Computed values

The (010) surface of SrCa2In2Ge (Cmcm) (ending in Sr over 2 Ca) was studied in r2SCAN meta-GGA, where its surface energy σ equals 0.44 J m-2. Within r2SCAN meta-GGA, the (1 0 1) face of tetragonal BaPd₂P₂ (P4/mmm, No. 123) (terminated by a half layer of Pd over P) is found to have a surface energy σ of 0.86 J m-2. Within r2SCAN meta-GGA, the (01-12) face of rhombohedral Tl₆TeO₆ (R-3, No. 148) (terminated by TlO over Tl) is found to have a surface energy σ of 0.20 J m-2. The (0 1 0) face of orthorhombic Mn₃Si (Pmmn, No. 59) (terminated by a half layer of MnSi over 2 Mn) was studied in r2SCAN meta-GGA, where its surface energy σ equals 1.82 J m-2. Within r2SCAN meta-GGA, the (10-11) surface of Mg2B (P-3m1) (ending in Mg over Mg and B) is found to have a surface energy σ of 1.20 J m-2. The (1 0 0) face of orthorhombic LiGaO₂ (Pna2₁, No. 33) (terminated by LiGaO₂ over LiGaO₂) was studied in r2SCAN meta-GGA, where its surface energy σ equals 1.50 J m-2. The (1 0 0) face of monoclinic Cs₃NpO₂Cl₄ (C2/c, No. 15) (terminated by a half layer of Cs over Cl) was studied in r²SCAN+rVV10, where its surface energy σ equals 0.24 J m-2. Within r2SCAN meta-GGA, the (101) surface of YCuS2 (Pnma) (ending in S over Cu) is found to have a surface energy σ of 0.55 J m-2. Within r2SCAN meta-GGA, the (101) surface of Ba2IrO4 (I4/mmm) (ending in half a plane of O over Ba) is found to have a surface energy σ of 0.96 J m-2. Within r²SCAN+rVV10, the (10-110) face of rhombohedral Ca₄MgSe₅ (R-3m, No. 166) (terminated by Ca₄MgSe₅ over Ca₄MgSe₅) is found to have a surface energy σ of 0.54 J m-2. The (1 0 0) face of cubic Zr₃Ta₃N (Fd-3m, No. 227) (terminated by a half layer of Ta₂N₂ over 2 Ta) was studied in r2SCAN meta-GGA, where its surface energy σ equals 2.11 J m-2. The (101) surface of Sr4Ca3Mg (P4/mmm) (ending in half a plane of Mg over Sr) was studied in r2SCAN meta-GGA, where its surface energy σ equals 0.51 J m-2. The (1 0 0) face of monoclinic Cu₅Sn₂Te₇ (C2, No. 5) (terminated by Te over Cu) was studied in r²SCAN+rVV10, where its surface energy σ equals 0.61 J m-2. The (2 1 0) face of NaCl-type CsF (terminated by CsF over CsF) was studied in r2SCAN meta-GGA, where its surface energy σ equals 0.23 J m-2. Within r2SCAN meta-GGA, the (113) surface of W3Al8 (C2/m) (ending in W over WAl8) is found to have a surface energy σ of 1.74 J m-2. Within r2SCAN meta-GGA, the (1 1 0) face of orthorhombic SrSi₆ (Cmcm, No. 63) (terminated by 2 Si over Sr) is found to have a surface energy σ of 0.66 J m-2.